Computed values

Pt6Ga8Si [R-3] / PET-MAD-S 1.6 (machine-learned potential) (remark: without LO-TO splitting) / highest Γ-point phonon frequency: 309 cm-1
CaZn₄Ge₃ [P4/mmm, tetragonal], neutral oxygen in an interstitial position (Oᵢ), 32 atoms per supercell / PBEsol (remark: doubtful) / electronic density of states near the Fermi level (within about 0.4 eV): 0.215 states/eV per atom
ordered Mg₀.₅Zn₀.₅S [Pmn2₁, orthorhombic], cadmium at the zinc position (CdZn), 1 of 16 replaced / PBEsol / ΔE_sub: 0.35 eV
Ti₆SiC₂N₂ [C2/m, monoclinic] / MS0 / theoretical energy gap: 0.00 eV
Ga₄Al₃As₄Sb₃ [P1, triclinic], tin at the arsenic position (SnAs) (site 3 of 4), 1 of 8 replaced / BEEF-vdW (remark: doubtful: it includes the strain energy of another functional's geometry) / ΔE_sub: 1.36 eV
YPtPdIn [P6₃mc, hexagonal], neutral platinum vacancy (VPt), 32 atoms per supercell / optB88-vdW / electronic density of states near the Fermi level (within about 0.4 eV): 0.533 states/eV per atom
Fe4Ni3 [R3m], (11-20) surface, 4.9 Å film / r2SCAN / net magnetization: 2.04 μB per atom
Hf₄InGaN₂ [P6̄m2, hexagonal], oxygen at the nitrogen position (ON), 1 of 8 replaced / HSE06 (remark: doubtful) / ΔE_sub: -0.52 eV
Al₄P₂AsSb [I4̄, tetragonal], neutral phosphorus vacancy (VP) (site 1 of 2), pure-element reservoirs, 40-atom supercell / r2SCAN / formation energy: 3.79 eV
ScAlGe [I4/mmm, tetragonal], silicon at the germanium position (SiGe), 1 of 10 replaced / PBEsol / lattice parameter a: 3.920 Å / c-axis lattice parameter: 13.67 Å / average bond length at the dopant site (9 nearest neighbors): 2.732 Å / relative change in volume per atom: -0.365 %
Y₄SeS₂(101̄1) surface [R3̄m, rhombohedral], thickness t = 13.3 Å / BEEF-vdW (remark: doubtful: it includes the strain energy of another functional's geometry) / specific surface energy: 1.07 J/m2
Gd₂Te₃(100) surface [Pnma, orthorhombic], thickness t = 11.9 Å / PBEsol / specific surface energy: 0.49 J/m2